First-principles data

Compound & Symmetry & Functional & Result \\
\hline
Sc$_{3}$CoAl$_{3}$Sn$_{2}$ & P$\bar{6}$2m, No. 189 & r2SCAN & absolute value of the nuclear quadrupole coupling constant of cobalt 28.7 MHz; highest pure quadrupole resonance frequency of cobalt 6.16 MHz; electric field gradient V$_{zz}$ at Al -2.49 ×10²¹ V/m²; EFG asymmetry (Al) 0.08; absolute value of the nuclear quadrupole coupling constant of aluminum 8.82 MHz; highest pure quadrupole resonance frequency of aluminum 2.64 MHz \\
Rb2GeOSeS & C2/m & r2SCAN+rVV10 & absolute value of the nuclear quadrupole coupling constant of sulfur 26.6 MHz; highest pure quadrupole resonance frequency of sulfur 13.3 MHz \\
TlPbPuBr$_{6}$ & P$\bar{3}$1c, No. 163 & r2SCAN+U & absolute value of the nuclear quadrupole coupling constant of bromine 90.3 MHz; highest pure quadrupole resonance frequency of bromine 45.5 MHz \\
BaCu$_{4}$Al$_{2}$ & I4/mcm, No. 140 & r2SCAN & absolute value of the nuclear quadrupole coupling constant of copper 14.3 MHz; highest pure quadrupole resonance frequency of copper 7.28 MHz; electric field gradient V$_{zz}$ at Al -2.06 ×10²¹ V/m²; EFG asymmetry (Al) 0.14; absolute value of the nuclear quadrupole coupling constant of aluminum 7.29 MHz; highest pure quadrupole resonance frequency of aluminum 2.18 MHz \\
HfMnAs2 & P-3m1 & r2SCAN & absolute value of the nuclear quadrupole coupling constant of manganese 12.4 MHz; highest pure quadrupole resonance frequency of manganese 3.71 MHz \\
MnVF$_{6}$ & P$\bar{1}$, No. 2 & r2SCAN+U & absolute value of the nuclear quadrupole coupling constant of vanadium 13.5 MHz; highest pure quadrupole resonance frequency of vanadium 2.88 MHz \\
Ca$_{3}$Pd$_{6}$Ga$_{2}$ & Im$\bar{3}$m, No. 229 & r2SCAN & absolute value of the nuclear quadrupole coupling constant of palladium 158 MHz; highest pure quadrupole resonance frequency of palladium 45.9 MHz; electric field gradient V$_{zz}$ at Ga 10.7 ×10²¹ V/m²; EFG asymmetry (Ga) 0.00; absolute value of the nuclear quadrupole coupling constant of gallium 44.1 MHz; highest pure quadrupole resonance frequency of gallium 22.0 MHz \\
Ba$_{2}$Pb(OH)$_{6}$ & R$\bar{3}$, No. 148 & r2SCAN+rVV10 & absolute value of the nuclear quadrupole coupling constant of hydrogen 0.259 MHz; highest pure quadrupole resonance frequency of hydrogen 0.195 MHz \\